Computed values

Crystal & Space group & Case & Functional & Result \\
\hline
tetragonal CuCoMn2Se4 & I-4 & transition: Curie & r2SCAN linear response & paramagnetic Curie temperature θ$_{p}$ from linear-response theory -457 K; energy width of the spin-wave dispersion from a linear-response (LR) calculation 170 meV; spin-wave stiffness D from linear response 548 meV Å² \\
SrMn2P2 & P-3m1 & - & r2SCAN linear response & paramagnetic Curie temperature θ$_{p}$ from linear-response theory -2055 K \\
tetragonal FeRuO$_{4}$ & I4$_{1}$md & transition: Néel & r2SCAN linear response & paramagnetic Curie temperature θ$_{p}$ from linear-response theory -992 K \\
cubic KPdF$_{3}$ & Pm-3m & transition: Néel & r2SCAN linear response & paramagnetic Curie temperature θ$_{p}$ from linear-response theory -1041 K; energy width of the spin-wave dispersion from a linear-response (LR) calculation 387 meV; spin-wave velocity v$_{sw}$ from linear-response theory 145.4 km/s \\
CsFeO2 & Ima2 & transition: Néel & r2SCAN linear response & paramagnetic Curie temperature θ$_{p}$ from linear-response theory -1554 K; energy width of the spin-wave dispersion from a linear-response (LR) calculation 188 meV; spin-wave velocity v$_{sw}$ from linear-response theory 61.4 km/s \\
rhombohedral Fe$_{3}$CrO$_{6}$ & R-3 & transition: Curie & r2SCAN linear response & paramagnetic Curie temperature θ$_{p}$ from linear-response theory -955 K; energy width of the spin-wave dispersion from a linear-response (LR) calculation 154 meV; spin-wave stiffness D from linear response 1958 meV Å² \\
cubic MnCo$_{3}$C & Pm-3m & transition: Curie & r2SCAN linear response & paramagnetic Curie temperature θ$_{p}$ from linear-response theory 1024 K; energy width of the spin-wave dispersion from a linear-response (LR) calculation 554 meV; spin-wave stiffness D from linear response 393 meV Å² \\
monoclinic RbFeTe$_{2}$ & C2/c & - & r2SCAN linear response & paramagnetic Curie temperature θ$_{p}$ from linear-response theory -1623 K \\
rhombohedral Ni$_{3}$OsO$_{6}$ & R3 & transition: Curie & r2SCAN linear response & paramagnetic Curie temperature θ$_{p}$ from linear-response theory -397 K; energy width of the spin-wave dispersion from a linear-response (LR) calculation 302 meV \\
triclinic CrV$_{5}$O$_{6}$ & P-1 & transition: Néel & r2SCAN linear response & paramagnetic Curie temperature θ$_{p}$ from linear-response theory -1566 K \\
tetragonal Fe$_{4}$Co$_{4}$C & I4/mmm & transition: Curie & PBE linear response & paramagnetic Curie temperature θ$_{p}$ from linear-response theory 1549 K; energy width of the spin-wave dispersion from a linear-response (LR) calculation 945 meV \\
tetragonal Fe$_{2}$Co$_{4}$AlAs & P4/mmm & transition: Curie & PBE linear response & paramagnetic Curie temperature θ$_{p}$ from linear-response theory 1150 K; energy width of the spin-wave dispersion from a linear-response (LR) calculation 755 meV; spin-wave stiffness D from linear response 303 meV Å² \\
tetragonal Rb$_{2}$CoPdF$_{6}$ & P4/mmm & transition: Néel & PBE+U linear response & paramagnetic Curie temperature θ$_{p}$ from linear-response theory -393 K; energy width of the spin-wave dispersion from a linear-response (LR) calculation 193 meV; spin-wave velocity v$_{sw}$ from linear-response theory 32.2 km/s \\
triclinic Tl$_{3}$MnFeSe$_{4}$ & P1 & transition: Néel & PBE+U linear response & paramagnetic Curie temperature θ$_{p}$ from linear-response theory -1125 K; energy width of the spin-wave dispersion from a linear-response (LR) calculation 117 meV; spin-wave velocity v$_{sw}$ from linear-response theory 50.9 km/s \\
Lu6VSb2 & P-62m & transition: Curie & PBE linear response & paramagnetic Curie temperature θ$_{p}$ from linear-response theory 253 K; energy width of the spin-wave dispersion from a linear-response (LR) calculation 187 meV; spin-wave stiffness D from linear response 527 meV Å² \\
trigonal HfMnSb$_{2}$ & P-3m1 & transition: Curie & PBE linear response & paramagnetic Curie temperature θ$_{p}$ from linear-response theory 385 K; energy width of the spin-wave dispersion from a linear-response (LR) calculation 107 meV \\
tetragonal Sr3CrRuO7 & I4mm & transition: Curie & r2SCAN linear response & paramagnetic Curie temperature θ$_{p}$ from linear-response theory -270 K \\
orthorhombic Sr$_{4}$Fe$_{4}$O$_{11}$ & Cmmm & transition: Néel & r2SCAN linear response & paramagnetic Curie temperature θ$_{p}$ from linear-response theory -444 K \\
monoclinic BaFe$_{2}$Se$_{2}$S$_{2}$ & C2/m & transition: Néel & PBE linear response & paramagnetic Curie temperature θ$_{p}$ from linear-response theory -2580 K; energy width of the spin-wave dispersion from a linear-response (LR) calculation 266 meV; spin-wave velocity v$_{sw}$ from linear-response theory 116.5 km/s \\
ThMnCuGe2 & P42/mmc & transition: Curie & PBE linear response & paramagnetic Curie temperature θ$_{p}$ from linear-response theory 651 K; energy width of the spin-wave dispersion from a linear-response (LR) calculation 182 meV; spin-wave stiffness D from linear response 679 meV Å² \\
trigonal Mn$_{2}$Se$_{3}$ & P-3m1 & transition: Curie & PBE linear response & paramagnetic Curie temperature θ$_{p}$ from linear-response theory 406 K \\
hexagonal LiVCl$_{3}$ & P6$_{3}$22 & transition: Néel & r2SCAN linear response & paramagnetic Curie temperature θ$_{p}$ from linear-response theory -407 K; energy width of the spin-wave dispersion from a linear-response (LR) calculation 97 meV; spin-wave velocity v$_{sw}$ from linear-response theory 44.2 km/s \\
monoclinic VPS$_{4}$ & C2/m & - & r2SCAN linear response & paramagnetic Curie temperature θ$_{p}$ from linear-response theory -91 K \\
tetragonal NbMn$_{2}$Co$_{4}$Si & P4/mmm & transition: Curie & PBE linear response & paramagnetic Curie temperature θ$_{p}$ from linear-response theory 785 K; energy width of the spin-wave dispersion from a linear-response (LR) calculation 724 meV; spin-wave stiffness D from linear response 434 meV Å² \\